DFT results

Compound & Case & Functional & Remark & Result \\
\hline
SiH3(NMe2) adsorbed on Ru(0001), with a quarter layer of O in hcp hollows (2×2) & coverage 0.99 per nm², reacted: split into SiC2H7N (on Ru) and 2 × H (on Ru), 2 Si-H bonds opened & vdW-DF2 & not checked against measurements; other products may be lower & adsorption energy of the reacted state relative to the gas-phase molecule (negative if exothermic) -1.27 eV \\
gaseous HfF(NH2)⁻ & anion of: amidofluorohafnium & ωB97M-V//ωB97X-D3(BJ) & - & spin multiplicity of the lowest electronic state 2 \\
gas-phase dissociative ionization e⁻ + ZrCl3(OEt) → ZrCl2(OEt) + Cl⁺ + 2 e⁻ & - & PBE0-D3(BJ)//ωB97X-D3(BJ) & not checked against measurements & minimum energy thermochemically required for the reaction at 0 K 17.94 eV \\
amorphous HfO2 & reaction Hf-O + H2O → Hf-OH + H-O of one molecule with one Hf-O bond, at one 2.21 Å bond picked as typical, with the attacked Hf bonded to 6 O, and the leaving O to 4 Hf at angles of 92°, 97° and 121° to the bond & r²SCAN on r²SCAN+rVV10 geometries & not checked against measurements; a learned potential made the glass; other bonds change too; the search is unsure in glasses with a metal & insertion energy of the intact molecule from the gas phase to a site beside the bond in the empty glass 1.18 eV \\
amorphous WO$_3$, OH coverage 4.1 nm⁻² (native WOx model) & reaction [C4H9O3P]H* + MoCl5 → [C4H9O3P]MoCl4* + HCl at a full inhibitor layer of butylphosphonic acid (bound by BuPO3H2 + OH* → PC4H10O3* + H2O; 1.4 per nm²), 1.46 nm² cell, gas at 10 Pa & transition-state theory on rev-vdW-DF2//r²SCAN+rVV10 & not checked against measurements; a chelated product may be lower; no saddle was found; one patch of a glass that a learned potential made; the products lie above the transition state; with estimated vibrations & common logarithm of the net per-site reaction rate in s⁻¹ at 250 °C, competition from other reactions ignored -2.0; common logarithm of the net per-site reaction rate in s⁻¹ at 400 °C, competition from other reactions ignored -1.1; common logarithm of the net per-site reaction rate in s⁻¹ at 550 °C, competition from other reactions ignored -0.5 \\
the aqueous conversion of [Zr(C2H4NO2)(OH)3(H2O)] (octahedral, singlet, ligand bound by 1 amine N and 1 carboxyl O) to [Zr(C2H4NO2)(OH)3(H2O)2] (capped trigonal prismatic, singlet, ligand bound by 1 amine N and 1 carboxyl O) & balanced by liquid water; ligand, in any protonation state: glycinate & ωB97M-V/SMD//B3LYP-D4 with 12 explicit outer waters and a learned potential's vibrations & not checked against measurements; unsure by about 10 kJ/mol & standard Gibbs energy change (ΔG°, 25 °C) 5.0 kJ mol⁻¹ \\
an O vacancy in amorphous InGaZnO4 of low density (4.75 g/cm³) & mean over O sites bonded to 2 In + 2 Zn & r2SCAN meta-GGA & a learned potential made the glass; not checked against measurements & ΔE$_{site}$ relative to the average oxygen site (charge +2) -0.39 eV \\
the gas-phase dissociative ionization e⁻ + RhCp(CO)(py) → Rh(CO)(py)⁺ + Cp + 2 e⁻ & py: pyridine & r²SCAN-D4//ωB97X-D3(BJ) & not checked against measurements; a ground state's spin is unsure & minimum energy thermochemically required for the reaction at 0 K 9.70 eV \\